Simulation summary

Q: What does HSEsol give for PtRu [P4/nmm]?
A: The density of states within about 0.2 eV of the Fermi level is 0.636 states/eV per atom and the mean Fermi velocity is 7.000 10⁵ m/s.

Task: estimate the HSE12s result for the (311) surface of Bi₃Ba [Pm-3m] (t_film = 4.6 Å) (remark: doubtful).
Answer: work function 2.85 eV

Task: estimate the r²SCAN+rVV10 result for a neutral W-on-Zr antisite (W_Zr) in zirconium tungstate (ZrW₂O₈) [Pmn2₁] (44-atom supercell, referenced to the pure elements).
Answer: formation energy 5.94 eV

Q: What does PBEsol give for a neutral Ir vacancy defect (v_Ir) (next to 6 Ca and 3 Sn) in SnIrCa [P31m] (27-atom simulation cell)?
A: The density of states within about 0.4 eV of the Fermi level is 0.501 states/eV per atom.